According to PET-OMat-S (machine-learned potential), the (100) theta-aluminium oxide surface (slab thickness = 11.6 Å) has a surface energy γ of 0.62 J/m^2. Experimentally, Al2O3 (phase not stated) has a mean surface energy of 0.905 J/m² (face).